Task: estimate the r2SCAN meta-GGA result for monoclinic MnPt6Al5 (space group No. 12).
Answer: mean Mn Bader volume 10.6 Å3, mean Pt Bader volume 22.9 Å3 and mean Al Bader volume 5.1 Å3

Q: What does r2SCAN meta-GGA give for Ta4C2PS (space group P-6m2)?
A: The mean Ta Bader volume is 12.1 Å3, the mean C Bader volume is 11.5 Å3, the mean P Bader volume is 18.4 Å3 and the mean S Bader volume is 18.9 Å3.

Task: estimate the r2SCAN meta-GGA result for rhombohedral LaScAs2 (space group No. 166).
Answer: mean La Bader volume 22.2 Å3, mean Sc Bader volume 11.8 Å3 and mean As Bader volume 32.9 Å3

Q: What does r2SCAN meta-GGA give for triclinic Zr6Pd5Zn (space group No. 2)?
A: The mean Zr Bader volume is 15.3 Å3, the mean Pd Bader volume is 22.7 Å3 and the mean Zn Bader volume is 19.0 Å3.

Task: estimate the r2SCAN meta-GGA result for Zr2Ag3Au2 (space group Cmmm).
Answer: mean Zr Bader volume 15.2 Å3, mean Ag Bader volume 19.5 Å3 and mean Au Bader volume 20.8 Å3

Task: estimate the r²SCAN+rVV10 result for rhombohedral SrGa2Br6 (space group No. 146).
Answer: mean Sr Bader volume 20.3 Å3, mean Ga Bader volume 15.9 Å3 and mean Br Bader volume 40.7 Å3

Q: What does r2SCAN meta-GGA give for rhombohedral magnesium titanium phosphate (MgTi4(PO4)6) (space group No. 148)?
A: The mean Mg Bader volume is 5.3 Å3, the mean Ti Bader volume is 6.8 Å3, the mean P Bader volume is 2.8 Å3 and the mean O Bader volume is 15.8 Å3.

Q: What does r2SCAN meta-GGA give for IrCuZn4 (space group Cmcm)?
A: The mean Ir Bader volume is 19.7 Å3, the mean Cu Bader volume is 11.8 Å3 and the mean Zn Bader volume is 12.0 Å3.

Q: What does r²SCAN+rVV10 give for orthorhombic K2AgZnCl5 (space group No. 36)?
A: The mean K Bader volume is 20.1 Å3, the mean Ag Bader volume is 20.4 Å3, the mean Zn Bader volume is 12.2 Å3 and the mean Cl Bader volume is 30.3 Å3.

Task: estimate the r2SCAN meta-GGA result for TaCrCo (space group Imma).
Answer: mean Ta Bader volume 14.9 Å3, mean Cr Bader volume 11.6 Å3 and mean Co Bader volume 13.2 Å3

Q: What does r2SCAN meta-GGA give for orthorhombic Sc2ZnP (space group No. 38)?
A: The mean Sc Bader volume is 12.0 Å3, the mean Zn Bader volume is 22.2 Å3 and the mean P Bader volume is 25.4 Å3.

Q: What does r2SCAN meta-GGA give for rhombohedral ordered ScGa0.25Al0.75 (space group No. 166)?
A: The mean Sc Bader volume is 12.5 Å3, the mean Ga Bader volume is 25.8 Å3 and the mean Al Bader volume is 25.4 Å3.